With PBEsol on r2SCAN geometries, we obtain for Fe at the Si position (FeSi) in tungsten disilicide (WSi2) [I4/mmm] (remark: not checked against measurements; may not be converged with the cell's size) a solution energy of Fe relative to bulk Fe and bulk Si of 1.97 eV.